First-principles data

monoclinic HfO2 (P21/c), Lu on Hf's site next to Ta on Hf's site, charge -1, spin 1/2, about C1 symmetry, nucleus: O with 1 Ta at 2.03 Å and 2 Hf at 2.07 to 2.12 Å, 2.03 Å from the atom with the most spin | DD-PBE0 on HSE06 geometries | ¹⁷O isotropic hyperfine coupling constant: 3.85 MHz | ¹⁷O dipolar hyperfine coupling T (A∥ = a_iso + 2T): -3.27 MHz | ¹⁷O quadrupolar coupling constant CQ: -1.63 MHz | spin density integrated over the atom's Voronoi cell: 0.035 electrons
isolated Na atom adsorbed on bare α-SiO2(0001) terminated by Si–O–Si siloxane bridges | transition-state theory on PBEsol (remark: the same calculation in r2SCAN+rVV10 missed its lab check on barriers; the search for paths was incomplete; a saddle lies slightly off the traced path; the prefactor is assumed, and may be tenfold off) | site-to-site jump frequency per path along the easiest direction at 25 °C: 1.5e+10 s⁻¹ | site-to-site jump frequency per path along the easiest direction at 100 °C: 6.5e+10 s⁻¹ | site-to-site jump frequency per path along the easiest direction at 250 °C: 3.6e+11 s⁻¹
wurtzite aluminium nitride (P63mc, No. 186), scandium-on-aluminum substitution next to a boron-on-aluminum substitution, charge +1, spin 1/2, about Cs symmetry, nucleus: Al with 4 N at 1.88 to 1.90 Å, 4.61 Å from the atom with the most spin, mean of 2 alike | DD-PBE0 on HSE06 geometries | ²⁷Al nuclear quadrupole coupling constant (NQCC): -1.59 MHz | spin density integrated over the atom's Voronoi cell: 0.004 electrons
corundum (aluminium oxide), copper in an interstitial position, overall spin moment 2 μB when the defect charge is +3, 1 μB when it is +2 | HISS (remark: such values missed their lab check) | vertical photoluminescence energy for electron capture at charge +3: 6.95 eV | vertical photoionisation energy for hole release from charge state +3: 2.50 eV
shorted PbTiO3-based FeCAP (P4mm phase, (001) orientation) with Ag(001) electrodes, 16 cation-plane slab terminated by TiO2 at the bottom and PbO at the top, Ag electrodes (fcc) strained in-plane to the film, abrupt interfaces, single domain, P up (away from the bottom interface), planes counted starting at the interface P points away from | r2SCAN+rVV10 (remark: not checked against measurements; the electrode is strained by up to 5.0%) | N(EF) in cation plane 13: 0.0028 per eV per cation | N(EF) in cation plane 14: 0.017 per eV per cation | N(EF) in cation plane 15: 0.059 per eV per cation | N(EF) in cation plane 16: 0.32 per eV per cation
oxidation of Si(OH)F2-CH3 (a cluster model of low-k organosilicate glass, OSG) at the Si-C bond by H2O2 in the presence of F⁻ in water, +3 explicit H2O, [preassociated etchant] = 1 M, stepwise oxidation | PBE0-D3(BJ)/SMD//B3LYP-D4 (remark: this method missed its lab check) | Gibbs free energy of the reactant complex relative to the separated reactants at 25 °C: 6.4 kJ mol⁻¹ | free energy of TS1 (Si–O formation with H transfer) relative to the isolated reactants at 25 °C: 38.2 kJ mol⁻¹ | Gibbs energy of the addition intermediate at 25 °C measured from the isolated reactants: 32.5 kJ mol⁻¹ | ΔG(TS2) relative to separated reactants at 25 °C, C–O forms, Si–C breaks, O–O breaks and H transfers: 111.5 kJ mol⁻¹ | Gibbs free energy of the product complex relative to the separated reactants at 25 °C: -324.9 kJ mol⁻¹
clean Cu(110) single-crystal surface, ordered monolayer of the amine C18H39N (R-NH2 → RNH2*, R = octadecyl) | r2SCAN+rVV10 on rev-vdW-DF2 geometries (remark: not checked against measurements; a thicker slab binds a little more weakly; a small difference, which magnifies errors) | ΔE per added molecule (3.72 → 4.46 molecules/nm², ΔE < 0 favorable): -2.5 eV | ΔE per added molecule (4.46 → 5.58 molecules/nm², ΔE < 0 favorable): -1.7 eV
Rh(C2H4)2(acac) adsorbed on Rh(111) precovered with 6.4 CH3 per nm², 1.57 nm² cell, acac: acetylacetonate | optB88-vdW//rev-vdW-DF2 (remark: the same calculation in rev-vdW-DF2 missed its lab check on clean surfaces) | adsorption energy (negative values indicate binding): -1.30 eV
otherwise H-passivated (111) surface of Si, band of the symmetric Si-H stretch of SiH3 bonded to Si (2 modes per cell) at the reacting site after the step Si2H6(g) → SiH3* + SiH3* (at two neighbouring top atoms (bare Si and bare Si)), slab model with a cell area of 1.2 nm² | r2SCAN+rVV10 (remark: not checked against measurements; the product may have lower forms) | absolute IR intensity A per cell (E-field perpendicular to the surface): 36 km/mol
MgF2(110), ligand transfer F* + AlCl(CH3)2 → CH3* + AlFCl(CH3), which hands CH3 to a top Mg atom (originally bonded to 5 F; already with 1 CH3 in place of as many F), 1.58 nm² cell | ωB97M-V//r2SCAN+rVV10 (remark: r2SCAN+rVV10 missed its lab check on barriers; no saddle was found; the ligand ends on another atom) | reaction barrier with respect to the adsorbed reactant: 2.94 eV
4H-carborundum, gold-on-silicon substitution, 4H polytype, charge +1, spin 1, on the hexagonal site of Si, about Cs symmetry, nucleus: C with 3 Si at 1.87 to 1.90 Å and 1 Au at 2.09 Å, 3.45 Å from the atom with the most spin, mean of 2 alike | DFT-HSE06 (remark: the ground state is unsure) | smallest-magnitude principal value of the ¹³C hyperfine tensor: 0.48 MHz | intermediate-magnitude principal value of the ¹³C hyperfine tensor: -4.18 MHz | principal ¹³C hyperfine coupling constant of largest magnitude: 19.2 MHz | core polarisation term of the ¹³C isotropic HFCC: -8.84 MHz
(0001) face of beta-Si3N4 with surface densities of 6.0 nm⁻² F and 6.0 nm⁻² NH, Cl atom (bonded to Ta; Cl-Ta 2.30 Å; one of 4 alike) of intact adsorbed TaCl5, areal coverage of 0.67 per square nanometer | HSE06 ΔSCF on r2SCAN+rVV10 geometries (remark: not checked against measurements) | core-level Cl 2p3/2 binding-energy shift relative to Cl bonded to Ta in gaseous TaCl5, a mean over 5 such atoms: -1.39 eV
amorphous InGaZnO4 (cooled at 270 K/ps), O atom (of a hydroxyl; neighbours Zn at 2.04 Å (which has 5 O), In at 2.22 Å (6 O); H at 0.972 Å; 0.97 Å from the defect) at interstitial H (charge +1; as a hydroxyl; nearest metals Zn at 2.5 Å, Ga at 2.6 Å, In at 2.6 Å, Zn at 2.9 Å and In at 3.1 Å) | r2SCAN with a full core hole (remark: such values missed their lab check; a learned potential made the glass) | oxygen K-edge absorption threshold shift ΔE relative to the same atom in the absence of the defect: 1.22 eV | E_centroid(with defect) − E_centroid(without defect) for the same atom's O K-edge absorption: 0.87 eV
amorphous Ga-Zn mixed oxide with a molar Ga-to-Zn ratio of 2:1, Ga atom (with a share of the trapped electrons; neighbours O at 1.88, 1.89 and 1.95 Å; nearest metal Ga at 2.62 Å; 1.5 Å from the defect) at an O vacancy (charge 0; the missing O was bonded to 2 Ga and 1 Zn; nearest metals Ga at 1.5 Å, Ga at 1.5 Å, Zn at 2.3 Å, Ga at 2.9 Å and Ga at 3.3 Å) | DFT-r2SCAN (remark: a learned potential made the glass) | Δns in the atomic sphere relative to the same atom without the defect: 0.08